Computed values

| compound | case | method | remark | result |
|---|---|---|---|---|
| wurtzite GaN | Li-Be pair (Li_{Ga}–Be_{i}), μ_tot(q = +1) = 1 μB, μ_tot(q = 0) = 0 μB | HISS | it has rearranged away from the named sites; the same atoms are lower as another defect; such values missed their lab check | full width at half maximum of the emission band at 0 K for electron capture at charge +1 0.46 eV |
| hexagonal La2O3 | Si-vacancy pair (Si_{La}–V_{O}), charge +3, on the O site with 6 La at 2.73 Å and the O site with 4 La at 2.37 to 2.45 Å, atom: O with 1 Si at 1.66 Å and 3 La at 2.57 to 3.16 Å, 1.7 Å from the defect | HSE06 ΔSCF on r2SCAN geometries | such values missed their lab check | O 1s core-level shift relative to the same site in the perfect crystal 1.40 eV; O 1s core-level shift with respect to the site-averaged pristine bulk value 1.53 eV |
| gas-phase dissociative electron attachment e⁻ + Mg(SiMe3)Cl → MgCl⁻ + SiMe3 | - | ωB97M-V//ωB97X-D3(BJ) | not checked against measurements | reaction threshold energy from thermochemistry at 0 K 0.91 eV |
| corundum (Al2O3) | Al-site W, μ_tot(q = 0) = 3 μB, μ_tot(q = -1) = 2 μB | DFT-HSE06 | a lower state was found | configuration-coordinate difference ΔQ between the q = 0 and q = -1 equilibrium geometries 2.27 amu^½ Å; maximum displacement of any atom between the q = 0 and q = -1 geometries 0.15 Å |